{"formula": "TaSn", "sg": "P2₁3, No. 198", "xc": "r²SCAN", "optical dielectric constant (real part, 633 nm)": 4.7, "imaginary dielectric function ε_2(633 nm)": 19}
{"formula": "skutterudite TbRu₄P₁₂", "xc": "r²SCAN", "optical dielectric constant (real part, 633 nm)": 21, "imaginary dielectric function ε_2(633 nm)": 12}
{"formula": "Sr₂ZnGa₃Al₄", "sg": "P4̄m2, No. 115", "xc": "r²SCAN", "optical dielectric constant (real part, 633 nm)": 8.9, "imaginary dielectric function ε_2(633 nm)": 28}
{"formula": "La₃AsNS", "sg": "P2₁/m, No. 11", "xc": "r²SCAN+rVV10", "optical dielectric constant (real part, 633 nm)": 6.8, "imaginary dielectric function ε_2(633 nm)": 3.8}
{"formula": "LaRhCuSi₂", "sg": "I4̄m2, No. 119", "xc": "r²SCAN", "optical dielectric constant (real part, 633 nm)": 0.00, "imaginary dielectric function ε_2(633 nm)": 9.1}
{"formula": "La₂OsAgC", "sg": "P4/mmm, No. 123", "xc": "r²SCAN", "optical dielectric constant (real part, 633 nm)": -5.6, "imaginary dielectric function ε_2(633 nm)": 19}
{"formula": "Sr2Pd4In5", "sg": "Fmmm", "xc": "r²SCAN", "optical dielectric constant (real part, 633 nm)": -7.5, "imaginary dielectric function ε_2(633 nm)": 11}
{"formula": "TiAsTe₄", "sg": "C2/m, No. 12", "xc": "r²SCAN+rVV10", "optical dielectric constant (real part, 633 nm)": 4.3, "imaginary dielectric function ε_2(633 nm)": 14}
{"formula": "SrLaCuGe₃", "sg": "Fmmm, No. 69", "xc": "r²SCAN", "optical dielectric constant (real part, 633 nm)": 7.4, "imaginary dielectric function ε_2(633 nm)": 16}
{"formula": "Ti₆Ir₂N", "sg": "C2/m, No. 12", "xc": "r²SCAN", "optical dielectric constant (real part, 633 nm)": 3.8, "imaginary dielectric function ε_2(633 nm)": 20}
{"formula": "LaMg₂InSn", "sg": "Cmcm, No. 63", "xc": "r²SCAN", "optical dielectric constant (real part, 633 nm)": -9.2, "imaginary dielectric function ε_2(633 nm)": 25}
{"formula": "Li₄CuZnGa₂", "sg": "P4̄m2, No. 115", "xc": "r²SCAN", "optical dielectric constant (real part, 633 nm)": -12, "imaginary dielectric function ε_2(633 nm)": 2.3}